Calculated properties

## gaseous RuCl2(CO)4, name: tetracarbonyldichlororuthenium
r2SCAN-D4//ωB97X-D3(BJ) results
remark: not checked against measurements
vertical IP: 9.30 eV
adiabatic ionization energy: 9.12 eV
EA_vert: 1.12 eV
EA (adiabatic, anion made up of loosely associated fragments): 1.83 eV
vertical detachment energy (VDE) of the anion as a loosely bound fragment complex: 3.23 eV

## gas-phase dissociative electron attachment e⁻ + GaMe3(NMe3) → GaMe2(NMe3) + CH3⁻
ωB97M-V//ωB97X-D3(BJ) results
remark: not checked against measurements
minimum energy thermochemically required for the reaction at 0 K: 3.33 eV

## C-doped GaAs (F-43m, 6.9×10²⁰ cm⁻³, 3.12% of Ga sites substituted), periodically doped with neutral impurities, r2SCAN cell parameters from before doping, excluding SOC
LAK on r2SCAN geometries results
remark: not checked against measurements
L-valley offset from the conduction band edge in the undoped material: 0.269 eV

## a-Si2N2O with mixed termination (1.7 NH2 + 3.4 OH + 3.4 NH per nm²), reaction N-H* + SiMe3(NMe2) → N-SiMe3* + HNMe2 (SiMe3(NMe2) = (dimethylamino)trimethylsilane), 10 Pa gas pressure, 1.18 nm² cell
transition-state theory on r2SCAN+rVV10 results
remark: this method missed its lab check on sticking probabilities; its edge-sharing tetrahedra may be unusually reactive; one patch of a glass that a learned potential made; the slab has a lower form; with estimated vibrations
base-10 logarithm of the Arrhenius A factor for reaction from the adsorbed precursor state in s⁻¹ at 250 °C: 11.4
log10[k(250 °C)/s⁻¹] for the adsorbed precursor state reacting: -0.6

## F on S's site in free-standing monolayer WSSe (Janus 2H)
dielectric-dependent range-separated hybrid r2SCAN results
most positive thermodynamically stable charge: 1 e
q_min (stable charge states): -1 e

## amorphous indium gallium oxide with an atomic In:Ga ratio of 1:1, O atom (bonded to 2 In and 1 Ga at 1.83 to 2.24 Å), quenched, defect-free, sample ID 4
LAK on r2SCAN geometries results
remark: such values missed their lab check; a learned potential made the glass
C_Q(¹⁷O): 3.47 MHz

## amorphous form of InGaZnO4, Ga atom (bonded to 4 O; 2.66 Å from the defect) at an O vacancy (charge +2; the missing O was bonded to 1 In, 2 Ga and 1 Zn; nearest metals In at 2.3 Å, Zn at 2.3 Å, Ga at 2.4 Å, Ga at 2.7 Å and Ga at 2.9 Å)
DFT-r2SCAN results
remark: such values missed their lab check; a learned potential made the glass; includes a lasting rearrangement of the glass
⁷¹Ga NMR quadrupolar coupling parameter C_Q: -15.8 MHz
η (EFG): 0.68

## 4L WS2 with the stacking sequence AbA/BcB/CaC/AcA, stacking listed bottom to top, anions in uppercase
DFT (LDA) results
remark: not checked against measurements
lattice constant (fixed at the monolayer value): 3.131 Å
electrostatic potential of the top vacuum region relative to the bottom one: -158.8 mV
out-of-plane 2D polarization (positive upward): -1.406 pC/m

## Br + Ba system (two neutral atoms in free space), lowest-energy state found, with respect to the isolated atoms
scalar-relativistic ωB97M-V results
remark: not checked against measurements
V(r = 0.7 Å): 955.5 eV
V(r = 0.8 Å): 580.5 eV
V(r = 0.9 Å): 369.4 eV
V(r = 1 Å): 246.4 eV
V(r = 1.1 Å): 169.2 eV
V(r = 1.2 Å): 117.7 eV

## Ga dangling bond back-bonded to three N atoms near the interface of Si3N4 on the polar faces of GaN, 0.6 Å into the GaN from interface 1, the Ga face, (0001), of GaN against Si3N4, total charge +1, reaction: Ga-H + H on an anion → bare Ga + H2
r2SCAN + harmonic transition-state theory results
remark: one path at one site in one model; only H's modes are counted; no tunnelling; not checked against measurements
kH/kD for the forward reaction at 125 °C: 3.2
kH/kD for the forward reaction at 400 °C: 2.2
H/D KIE for the reverse step at 125 °C: 2.0
H/D KIE for the reverse step at 400 °C: 1.9

## the reaction Rh(CH3C(O)CHC(CH2)O)(C2H4)2* → Rh(C2H4)2* + CH3C(O)CHC(CH2)O* on Rh(211)
RPBE//rev-vdW-DF2 results
forward barrier Ea,fwd, referenced to the adsorbed reactant: 0.71 eV

## seventh transition state in the aqueous oxidation of the Ge-Ge bond of GeF3-GeH3 (a cluster model of germanium) by HO2⁻, 3 further explicit waters, etchant at 1 mol/L, multistep oxidation; at this point: Ge-O forms, O-O breaks and H transfer
B3LYP-D4/C-PCM results
length of the Ge–Ge bond to the leaving group: 3.384 Å
magnitude of the imaginary vibrational frequency: 468 cm⁻¹
length of the partially formed Ge-O bond: 2.119 Å
angle of the bond being formed to the leaving-group bond: 30 deg